Task: estimate the r²SCAN result for Ni1 Ru2 in Cmcm, #63.
Answer: average Bader charge of Ni 0.00 e and average Bader charge of Ru 0.00 e

Task: estimate the r²SCAN result for Mo3 Ta1 in Cmmm, #65.
Answer: average Bader charge of Ta 0.60 e and average Bader charge of Mo -0.20 e

Q: What does r2SCAN+U give for O4 Sr2 V1 in Pna21, #33?
A: The average Bader charge of Sr is 1.61 e, the average Bader charge of V is 2.06 e and the average Bader charge of O is -1.32 e.

Q: What does r²SCAN give for Ni6 Pt5 V1 in Immm, #71?
A: The average Bader charge of V is 1.28 e, the average Bader charge of Ni is 0.25 e and the average Bader charge of Pt is -0.55 e.

Task: estimate the r²SCAN result for Al1 Ca2 Zn7 in P-4m2, #115.
Answer: average Bader charge of Ca 1.40 e, average Bader charge of Zn -0.51 e and average Bader charge of Al 0.79 e

Task: estimate the r2SCAN+rVV10 result for C18H14N2 in P21, #4.
Answer: average Bader charge of C 0.08 e, average Bader charge of H 0.08 e and average Bader charge of N -1.30 e

Task: estimate the r²SCAN result for Pd1 Ti5 Zn4 in Pmmm, #47.
Answer: average Bader charge of Ti 1.05 e, average Bader charge of Pd -1.42 e and average Bader charge of Zn -0.96 e

Q: What does r2SCAN+rVV10 give for Bi1 La1 Se3 in P21/m, #11?
A: The average Bader charge of La is 1.84 e, the average Bader charge of Bi is 1.18 e and the average Bader charge of Se is -1.00 e.

Task: estimate the r²SCAN result for perovskite CaRhO3 in Pnma.
Answer: average Bader charge of Ca 1.60 e, average Bader charge of Rh 1.59 e and average Bader charge of O -1.06 e

Q: What does r²SCAN give for La5 Pd5 Zn2 in C2/m, #12?
A: The average Bader charge of La is 1.40 e, the average Bader charge of Pd is -1.28 e and the average Bader charge of Zn is -0.30 e.

Q: What does r²SCAN give for Am2 K1 Nb1 O6 in C2/m, #12?
A: The average Bader charge of K is 0.83 e, the average Bader charge of Am is 2.10 e, the average Bader charge of Nb is 2.70 e and the average Bader charge of O is -1.29 e.

Task: estimate the r²SCAN result for Na1 O4 Si1 Tl1 in Pnma, #62.
Answer: average Bader charge of Na 0.88 e, average Bader charge of Tl 1.73 e, average Bader charge of Si 3.29 e and average Bader charge of O -1.48 e